Computed values

Crystal; Space group; Theory; Atomic volume [A^3/atom]
LaO2; C2/m, #12; r2SCAN; 15.5